DFT results

Task: estimate the r2SCAN result for an O atom (bonded to 2 In and 1 Zn; 2.70 Å from the defect) at an O vacancy holding one H (charge -1; as H on metal; the missing O was bonded to 2 In and 1 Ga; nearest metals Ga at 1.7 Å, In at 1.8 Å, In at 2.2 Å, Ga at 3.3 Å and Zn at 3.5 Å) in amorphous InGaZnO₄ quenched at 3 K/ps (remark: not checked against measurements; a learned potential made the glass; it may ionize in a larger cell; metals trap two of the electrons, and in HSE06 such forms are almost never as stable as charge +1; without the cell's charged background, about 0.2 eV higher per unit of positive charge; with the core hole its sign may differ).
Answer: ΔEB(O 1s, initial state) with respect to the pristine-film O average -0.70 eV and initial-state contribution to the O 1s binding energy shift, referenced to the same atom with no defect present -0.25 eV

Task: estimate the ωB97M-V//r2SCAN+rVV10 result for the reaction Mo(CO)6 → Mo(CO)5* + CO on OH-terminated amorphous HfO₂ (6.7 OH nm⁻²) (lateral cell area: 1.19 nm²) (remark: r2SCAN+rVV10 missed its lab check on barriers; one patch of a glass that a learned potential made).
Answer: barrier height measured from the adsorbed state 1.16 eV and ETS − E(separated reactants) 0.35 eV

Q: What does r2SCAN+rVV10 give for a surface Ru atom (bonded to 9 Ru, and to N of the adsorbate; level with the adsorbate-free surface's top heavy atom) beside intact adsorbed aniline on bare Ru(0001) (coverage 0.99 per nm²)?
A: The shortest Ru–Ru bond length is 2.58 angstrom, the maximum bond distance r_max(Ru–Ru) is 2.74 angstrom and the Ru–N bond length to the adsorbate is 2.21 angstrom.

Task: estimate the HSE06 on r2SCAN geometries result for a Zn atom (bonded to 4 O at 1.91 to 2.03 Å) in amorphous In-Ga-Zn-O (In:Ga:Zn = 1:1:4) (sample 2, generated by quenching, no defect introduced) (remark: such values missed their lab check; a learned potential made the glass).
Answer: C_Q(⁶⁷Zn) -22.6 MHz

Q: What does ωB97X-D3(BJ) give for gaseous InMe3(CO)⁻ (doublet, anion of: carbonyltrimethylindium)?
A: The center-to-ligand d_min(In–C) is 2.203 angstrom, the center-to-ligand d_max(In–C) is 2.329 angstrom, the smallest C–In–C valence angle is 104 degrees and the maximum bond angle θ(C-In-C) is 113 degrees.

Q: What does r2SCAN+rVV10 give for the reaction Si-OH + NH3 → Si-NH2 + H2O of one molecule with one Si-OH bond in amorphous SiO2 with one OH group to six Si (modelled as Si36O75H6) (at one 1.62 Å bond picked for a low product, with the attacked Si bonded to 4 O, and the leaving O to 1 H and 1 Si at an angle of 114° to the bond) (remark: the glass is a bond-switching model)?
A: The change in zero-point energy on reaction, from the free gas and the empty glass to the reacted glass and the free by-product is -0.02 eV.

Task: estimate the ωB97X-D3(BJ) result for gaseous AlF(NH2)⁻ (singlet, anion of: amidofluoroaluminium).
Answer: R_Al–F 1.745 angstrom, R_Al–N 1.851 angstrom and θ_F-Al-N 99 degrees

Q: What does PBE0-D3(BJ)//ωB97X-D3(BJ) give for the gas-phase dissociative ionization e⁻ + C3H8 → nPr + H⁺ + 2 e⁻ (parent molecule: propane)?
A: The thermochemical reaction threshold ΔE(0 K) is 17.77 eV.

Q: What does ωB97M-V//ωB97X-D3(BJ) give for gaseous CH3CNCH(CH3)2 (remark: not checked against measurements)?
A: The IP_ad is 5.36 eV.

Q: What does TASK on r2SCAN geometries give for InGaZnO4 (R3m) with Hf on 4% of the Ga sites (4.9×10²⁰ cm⁻³) (crystal with Ga and Zn in separate layers, periodic array of neutral dopants, at the undoped r2SCAN lattice, no spin-orbit coupling) (remark: not checked against measurements)?
A: The mean energy Ed − Ev of the Hf-derived d level within the conduction band is 6.13 eV, the E_bottom(Hf d level in CB) − EV is 5.93 eV, the E_top − E_VBM for the Hf d level in the conduction band is 6.32 eV, the electron occupancy of the resonant Hf d level in the CB is 0.0 % and the Hf site-projected character of the CB-resonant Hf d state is 43 %.

Q: What does ωB97X-D3(BJ) give for the gas-phase reaction MoOCl4 + Si(OH)2(OSiH3)2 → MoO(OSi(OH)(OSiH3)2)Cl3 + HCl (second reactant: a molecular model of a geminal silanol; surface modeled: silica)?
A: The length of the reacting Mo–Cl bond in the first reactant is 2.27 angstrom, the Mo–Cl Mayer bond order in the first reactant (reacting bond) is 1.09, the q_Hirshfeld(Mo) in the first reactant is 0.82 e, the length of the reacting H–O bond in the second reactant is 0.96 angstrom and the Mayer bond order of the reacting H-O bond in the second reactant is 0.93.

Q: What does HSE06 give for the Wᵢ defect in Al₇ScN₈ in Cm (ordered compound, μi set to the pure elements) (remark: a lower state may be missing; a hybrid suits this metal reservoir poorly; not checked against measurements)?
A: The midgap formation energy is 8.20 eV, the energetically most favorable charge state, Fermi level halfway between VBM and CBM is 2 e, the formation energy at the VBM for charge state +5 is -1.79 eV, the formation energy at the VBM for charge state +4 is -0.93 eV, the formation energy at the VBM for charge state +3 is 0.58 eV and the formation energy at the VBM for charge state +2 is 2.82 eV.